an M-phase (P21/c) Hf₀.₅Zr₀.₅O₂ (111) film with 6 layers of metal ions and vacuum on both sides (Hf and Zr in alternate planes, bare, doped with 2 N for O and 1 O vacancy per 49 Å² cell, dopants in the middle layers) was studied in one-shot HSE06 on r2SCAN+rVV10 orbitals and geometries (remark: not checked against measurements; the k-mesh can miss a band edge), where its depth of the valence band maximum below the higher of the two surface vacuum levels equals 7.63 eV, its E_vac − E_VBM at the surface with the lower E_vac equals 7.61 eV, its χ (face with higher E_vac) equals 2.93 eV, its electron affinity (E_vac − EC), lower-E_vac surface equals 2.91 eV and its theoretical Eg (counting any surface states) equals 4.69 eV.
Within r2SCAN with a full core hole, an O atom (neighbours Ga at 1.82 Å (which has 4 O), Ga at 1.94 Å (5 O), In at 2.16 Å (6 O)) in In-Ga-O in the amorphous phase (In:Ga at. ratio 2:1) (undefected host, quenched structure no. 5, broadening width 1 eV, energies corrected to reproduce the experimental peak in ZnO) (remark: not checked against measurements; a learned potential made the glass) is found to have an O K-edge XAS peak cross-section (1st of 3 peaks) of 1.03 Mb, an oxygen K-edge photoabsorption cross section at peak 2 of 3 of 0.99 Mb and a peak absorption cross section σ_peak at the oxygen K edge (3rd peak out of 3) of 0.39 Mb.
Within r2SCAN+rVV10, the P_S defect in freestanding single-layer 2H-WS₂ at +4% biaxial strain (remark: such values missed their lab check) is found to have a (0/-1) CTL above the VBM of 0.48 eV, a (0/-1) CTL below the CBM of 0.54 eV and an absolute (0/-1) transition level (vacuum level = 0) of -5.21 eV.
the reaction HfCp(NH)Cl* → HfCpNCl* + H* on Hf/N-terminated HfN(100) was studied in r2SCAN+rVV10//rev-vdW-DF2 (remark: the same calculation in rev-vdW-DF2 missed its lab check; the barrier may be too low, as DFT didn't follow the whole path), where its activation barrier relative to the adsorbed reactant equals 1.48 eV.
A surface O atom (bonded to H and Si, and to Zr of the adsorbate; donating an H bond to O; level with the adsorbate-free surface's top heavy atom) beside intact adsorbed ZrCl4 on α-quartz SiO2(10-10) with 7.6 vicinal silanols per nm² (coverage 0.76 per nm²) was studied in HSE06 ΔSCF on r2SCAN+rVV10 geometries (remark: its lab check passed, but had no case like this), where its BE(O 1s) relative to E_vac of the surface prior to adsorption (single-line experimental calibration) equals 538.74 eV and its O 1s chemical shift referenced to the substrate's own O 1s line equals 0.65 eV.
Within r2SCAN+rVV10, In_3 on TiN(111):F, with F in all sites of the next N layer (energetically best arrangement flat on the substrate) (remark: an idealized termination) is found to have a r_min(In-In) within the cluster of 3.11 Å, a minimum distance to surface F atoms of 2.56 Å, a qB(cluster) of 0.83 e, a μ_spin(cluster), Hirshfeld of 0.0 μ_B and an adhesion energy from a single-point free-cluster reference at the supported geometry (positive if bound) of 0.97 eV.
Within harmonic transition-state theory on RPBE//rev-vdW-DF2, the SiH₄* + F* → SiH₃* + HF* step on Si-terminated Mo₃Si(110) bearing a F precoverage of 17.7 atoms per nm² (surface cell area 1.35 nm²) (remark: the surface itself rearranges; it may split as it lands; the layer rearranges into a higher form than its reference, and a lower one may exist; only an estimate, as no saddle converged) is found to have a log₁₀(k1/s⁻¹), forward step, per site with θ = 1 for each adsorbed reactant, T = 200 °C of -16.4, a log₁₀(k1/s⁻¹), forward step, per site with θ = 1 for each adsorbed reactant, T = 300 °C of -11.4 and a log₁₀(k1/s⁻¹), forward step, per site with θ = 1 for each adsorbed reactant, T = 400 °C of -7.9.
Within harmonic transition-state theory on rev-vdW-DF2, the reaction Al(CH3CH(CH2)CH3)3I* → Al(CH3CH(CH2)CH3)2I* + CH3CH(CH2)CH3* on Al-terminated D023-ZrAl3(110) (remark: this method missed its lab check on barriers; an earlier saddle may be higher; the saddle is mainly another motion than the bond's breaking) is found to have a log10(k_rev/s⁻¹) at 300 °C, per site at unit coverages of 2.0.
Within r2SCAN+rVV10, a top Hf atom (originally bonded to 6 F) carrying 2 CO on a-HfOF₂ (1.39 nm² surface cell) (remark: a state may be metastable; one site of one small amorphous model) is found to have an atoms-in-molecules (AIM) Bader charge of Hf of 2.83 e, a total net charge on the ligands (Bader) of 0.12 e, a Δz of the Hf atom (positive outward) of 0.04 Å, a minimum bond length of the Hf atom to the surface of 2.01 Å and a Nb(Hf–surface), remaining of 5.
Within BEEF-vdW on rescaled rev-vdW-DF2 geometries, one In_N substitutional defect at 0.8 Å depth under the ε-TaN(101̄1) surface with N termination (In does not stay on-site when relaxed) (remark: the same calculation in rev-vdW-DF2 missed its lab check on pure metals; reference state: metastable, as a structure with a displaced host atom lies over 1 eV lower) is found to have an energy of the impurity at this site relative to the same kind of site 4.8 Å deep (negative means more stable here) of -9.28 eV.
The ligand transfer Cl* + CF3COOH → CF3COO* + HCl, which hands CF3COO to a top Co atom (originally bonded to 5 Cl) on (101̄4) facet of CoCl₂ (1.49 nm² surface cell) was studied in transition-state theory on HSE06-D3(BJ)//r2SCAN+rVV10 (remark: r2SCAN+rVV10 missed its lab check on barriers; a lower path may exist; the products lie above the transition state), where its log10 of the rate in s⁻¹ at which a free site reacts over the barrier with the gas at 1 Torr, 150 °C equals -2.0, its log10 of the rate in s⁻¹ at which a free site reacts over the barrier with the gas at 1 Torr, 250 °C equals -1.6, its log10 of the rate in s⁻¹ at which a free site reacts over the barrier with the gas at 1 Torr, 350 °C equals -1.4, its base-10 logarithm of the forward rate constant in s⁻¹ at 150 °C, with the adsorbed state as the initial state equals 2.2, its base-10 logarithm of the forward rate constant in s⁻¹ at 250 °C, with the adsorbed state as the initial state equals 4.1 and its base-10 logarithm of the forward rate constant in s⁻¹ at 350 °C, with the adsorbed state as the initial state equals 5.5.
Within r2SCAN+rVV10, one Ga atom on free-standing monolayer 1H-WSe2 with a vacancy of one W and three of its Se neighbours (cut from the upper face) (at the transition state for passing through) is found to have a h above the central plane of the sheet of 1.70 Å, a Bader charge of Ga of 0.31 e, a Ga magnetic moment (Hirshfeld) of 0.25 μ_B, a total magnetisation of 1 μ_B, a closest Ga–Se distance of 2.70 Å and a closest Ga–W distance of 2.77 Å.